DFT results

With HSE06 ΔSCF on r2SCAN geometries, we obtain for a Zn atom (neighbours O at 1.92, 2.00, 2.14 and 2.41 Å; H at 1.61 Å; nearest metal Zn at 2.92 Å; 1.61 Å from the defect) at interstitial H (charge -1; as H on metal; nearest metals Zn at 1.6 Å, Zn at 1.6 Å, Zn at 2.8 Å, Zn at 2.9 Å and Zn at 3.2 Å) in amorphous Ga-Zn oxide (Ga:Zn = 1:5) (remark: not checked against measurements; a learned potential made the glass; usually not the lowest form at this charge; includes a lasting rearrangement of the glass; without the cell's charged background, about 0.2 eV higher per unit of positive charge) a core-electron binding energy shift ΔCEBE of Zn 2p from the Zn mean in the defect-free film of -0.25 eV. With LAK ΔSCF on r2SCAN geometries, we obtain for a Zn atom (neighbours O at 1.94, 1.96, 1.99 and 2.07 Å; nearest metal Zn at 2.76 Å; 2.83 Å from the defect) at interstitial H (charge +1; as a hydroxyl; nearest metals In at 2.5 Å, Zn at 2.5 Å, Zn at 2.6 Å, Zn at 2.8 Å and Zn at 2.8 Å) in amorphous In-Zn oxide (In:Zn = 1:5) (remark: not checked against measurements; a learned potential made the glass; includes a lasting rearrangement of the glass; without the cell's charged background, about 0.2 eV higher per unit of positive charge) a core-electron binding energy shift ΔCEBE of Zn 2p from the Zn mean in the defect-free film of 0.03 eV. Calculations on a Zn atom (neighbours O at 1.90, 1.99 and 2.00 Å; H at 1.68 Å; nearest metal Zn at 2.56 Å; 1.68 Å from the defect) at interstitial H (charge -1; as H on metal; nearest metals Zn at 1.7 Å, Zn at 1.7 Å, Zn at 2.6 Å, Ga at 2.7 Å and Zn at 2.7 Å) in amorphous ternary oxide containing gallium and zinc in a mole ratio of 1 to 2 with r2SCAN ΔSCF (remark: not checked against measurements; a learned potential made the glass; usually not the lowest form at this charge; without the cell's charged background, about 0.2 eV higher per unit of positive charge) yield a core-electron binding energy shift ΔCEBE of Zn 2p from the Zn mean in the defect-free film of 0.04 eV. Calculations on a Zn atom (neighbours O at 1.93, 1.96, 2.05 and 2.08 Å; nearest metal Zn at 2.94 Å) in amorphous InGaZnO_x (In/Ga/Zn molar ratio 2/1/3) (defect-free, quenched sample 7) with r2SCAN ΔSCF (remark: not checked against measurements; a learned potential made the glass) yield a core-electron binding energy shift ΔCEBE of Zn 2p from the Zn mean in the defect-free film of 0.03 eV. Calculations on a Zn atom (with a share of the trapped electrons; neighbours O at 2.04, 2.05 and 2.07 Å; nearest metal Ga at 2.42 Å; 5.19 Å from the defect) at interstitial H (charge -1; as a hydroxyl; nearest metals Ga at 2.4 Å, Ga at 2.6 Å, Ga at 2.8 Å, Ga at 2.9 Å and Ga at 3.1 Å) in amorphous ternary oxide containing gallium and zinc in a mole ratio of 2 to 1 with LAK ΔSCF on r2SCAN geometries (remark: not checked against measurements; a learned potential made the glass; metals trap two of the electrons; without the cell's charged background, about 0.2 eV higher per unit of positive charge) yield a core-electron binding energy shift ΔCEBE of Zn 2p from the Zn mean in the defect-free film of -0.33 eV. Calculations on the nearest metal to an H on metal at interstitial H (charge -1) in amorphous In-Ga-Zn oxide (In:Ga:Zn = 5:1:6) with r2SCAN ΔSCF (remark: not checked against measurements; a learned potential made the glass; without the cell's charged background, about 0.2 eV higher per unit of positive charge; some sites include a lasting rearrangement of the glass; most sites probably have a lower form) yield an average Zn 2p binding energy of the 14 sites bonded to 3 O and 1 H minus the average for Zn in the defect-free film of 0.14 eV and an average Zn 2p binding energy of the 4 sites bonded to 4 O and 1 H minus the average for Zn in the defect-free film of 0.04 eV. With HSE06 ΔSCF on r2SCAN geometries, we obtain for a Zn atom (with a share of the trapped electrons; neighbours O at 1.96, 1.99 and 2.00 Å; nearest metal Zn at 2.72 Å; 3.24 Å from the defect) at an O vacancy holding one H (charge -1; as H on metal; the missing O was bonded to 2 In and 2 Zn; nearest metals Zn at 1.9 Å, In at 2.1 Å, In at 2.3 Å, Zn at 2.7 Å and Zn at 3.2 Å) in amorphous ternary oxide containing indium and zinc in a mole ratio of 1 to 2 (remark: not checked against measurements; a learned potential made the glass; it may ionize in a larger cell; metals trap two of the electrons, and in HSE06 such forms are almost never as stable as charge +1; without the cell's charged background, about 0.2 eV higher per unit of positive charge) a core-electron binding energy shift ΔCEBE of Zn 2p from the Zn mean in the defect-free film of -0.53 eV. With LAK ΔSCF on r2SCAN geometries, we obtain for a Zn atom (neighbours O at 1.93, 1.99, 2.14 and 2.32 Å; H at 1.65 Å; nearest metal Zn at 2.65 Å; 1.65 Å from the defect) at interstitial H (charge -1; as H on metal; nearest metals Zn at 1.7 Å, Zn at 1.7 Å, Ga at 2.6 Å, Ga at 3.1 Å and In at 3.3 Å) in amorphous In-Ga-Zn oxide (In:Ga:Zn = 1:4:1) (remark: not checked against measurements; a learned potential made the glass; usually not the lowest form at this charge; without the cell's charged background, about 0.2 eV higher per unit of positive charge) a core-electron binding energy shift ΔCEBE of Zn 2p from the Zn mean in the defect-free film of -0.09 eV. With r2SCAN ΔSCF, we obtain for the nearest metal to an H on metal at an O vacancy holding two H (charge 0) in amorphous InGaZnO_x (In/Ga/Zn molar ratio 1/3/2) (remark: not checked against measurements; a learned potential made the glass) a mean shift in Zn 2p core-electron binding energy (ΔCEBE) across 4 sites where the atom is zinc, measured from that element's average in the defect-free film of 0.27 eV, a lower end of the range of Zn 2p binding-energy shifts ΔEb at 4 Zn sites (zero at the Zn mean of the film without defects) of -0.03 eV, an Eb(Zn 2p, highest of 4 Zn sites) − Eb(Zn 2p, defect-free film mean) of 0.68 eV and a 1-sigma scatter of the Zn 2p core-electron binding energy shift (ΔCEBE) across 4 sites where the atom concerned is zinc of 0.30 eV. Calculations on Zn_In-Hf_In in bixbyite In₂O₃ (charge 0, on the In site with 6 O at 2.13 to 2.23 Å and the In site with 6 O at 2.18 Å, atom: Zn with 6 O at 2.11 to 2.34 Å, part of the defect) with HSE06 ΔSCF on r2SCAN geometries (remark: such values missed their lab check, which had only other elements) yield a Zn 2p binding energy minus that of zinc substituting for indium in charge state -1 of 0.52 eV. With HSE06 ΔSCF on r2SCAN geometries, we obtain for a Zn atom (neighbours O at 1.90, 1.94, 1.98 and 2.06 Å; nearest metal Ga at 2.74 Å; 2.34 Å from the defect) at interstitial H (charge +1; as a hydroxyl; nearest metals Zn at 2.3 Å, Zn at 2.4 Å, Zn at 2.5 Å, Ga at 2.6 Å and In at 2.9 Å) in amorphous InGaZnO₄ cooled from the melt at 3 K/ps (remark: not checked against measurements; a learned potential made the glass; includes a lasting rearrangement of the glass; without the cell's charged background, about 0.2 eV higher per unit of positive charge) a core-electron binding energy shift ΔCEBE of Zn 2p from the Zn mean in the defect-free film of 0.42 eV. With r2SCAN ΔSCF, we obtain for a Zn atom (with a share of the trapped electrons; neighbours O at 1.91, 2.03 and 2.17 Å; nearest metal Zn at 2.55 Å; 1.9 Å from the defect) at an O vacancy holding one H (charge -1; as H on metal; the missing O was bonded to 1 In and 3 Zn; nearest metals Zn at 1.9 Å, Zn at 2.1 Å, Zn at 2.1 Å, In at 2.2 Å and Zn at 3.1 Å) in amorphous ternary oxide containing indium and zinc in a mole ratio of 1 to 3 (remark: not checked against measurements; a learned potential made the glass; it may ionize in a larger cell; metals trap two of the electrons, and in HSE06 such forms are almost never as stable as charge +1; without the cell's charged background, about 0.2 eV higher per unit of positive charge) a core-electron binding energy shift ΔCEBE of Zn 2p from the Zn mean in the defect-free film of -0.03 eV. With r2SCAN ΔSCF on HSE06 geometries, we obtain for a Zn atom (bonded to 1 H at 1.79 Å and 3 O at 1.90 to 1.98 Å; bonded to the added H; 1.4 Å into the amorphous In3GaZn2O8 from the interface) at an O vacancy with added 2 H (charge +2; 0.4 Å into the amorphous In3GaZn2O8 from the interface) in a stack of amorphous HfO2 on amorphous In3GaZn2O8 (remark: atoms' shifts narrowly missed their lab check; one small model of the interface) a XPS binding-energy shift of Zn 2p from the same atom's defect-free value of 1.04 eV. With LAK ΔSCF on r2SCAN geometries, we obtain for the nearest metal to an H on metal at an O vacancy holding one H (charge +1) in amorphous In-Ga-Zn oxide (In:Ga:Zn = 3:1:1) (remark: not checked against measurements; a learned potential made the glass; without the cell's charged background, about 0.2 eV higher per unit of positive charge) a mean shift in Zn 2p core-electron binding energy (ΔCEBE) across 6 sites where the atom is zinc, measured from that element's average in the defect-free film of 0.29 eV, a lower end of the range of Zn 2p binding-energy shifts ΔEb at 6 Zn sites (zero at the Zn mean of the film without defects) of 0.02 eV and an Eb(Zn 2p, highest of 6 Zn sites) − Eb(Zn 2p, defect-free film mean) of 0.59 eV.